Formula, Symmetry, Case, Method, Remark, ΔE_sub [eV]
D019 WIr3, -, "Ti substitutional on Ir, 1 in 18", PBEsol, -, -0.47
Sn6SiO8, F-43m, "Bi substituting for Si, 1 in 4", PBEsol, doubtful: the cell's symmetry or starting geometry may have kept it from a lower structure, 6.48
NiAg7, "Fm-3m, No. 225", "Cd substitutional on Ag (next to 12 Ag), 1 in 28", r2SCAN, -, -0.17
Ba2HfOS3, "Immm, No. 71", "As substitutional on S (next to 1 Hf), 1 in 15", r2SCAN, -, 3.04
Sr3SiCl2, C2/m, "Se substituting for Cl, 1 in 10", PBEsol, -, 0.03
Cu2HgSiS2Se2, Fmm2, "In substituting for Si, 1 in 4", optB86b-vdW, doubtful: it includes the strain energy of another functional's geometry, 0.50
Ti3WAl2C2, P3m1, "Zr substituting for Ti (site 2 of 3), 1 in 12", MACE-MPA-0 (machine-learned potential), -, 0.66
TaSi2, "P3_212, No. 153", "Bi substitutional on Si, 1 in 18", TPSS, doubtful: it includes the strain energy of another functional's geometry, 3.38
BaPtAs2O8, "C2/m, No. 12", "Bi substitutional on As, 1 in 6", HSE06, doubtful: two programs disagree under PBEsol, 3.60
RuCd2C6N6, "P-31m, No. 162", "As substitutional on N, 1 in 18", r2SCAN, doubtful: the cell isn't fully relaxed, 3.29
Pb3O4, "Pbam, No. 55", "Bi substitutional on Pb (site 1 of 2), 1 in 12", rev-vdW-DF2, doubtful: it includes the strain energy of another functional's geometry, 0.15
Ti2TaMoAl8, "Pmm2, No. 25", "Hg substitutional on Al (site 3 of 8), 1 in 16", HSE06, doubtful: it includes the strain energy of another functional's geometry, 1.39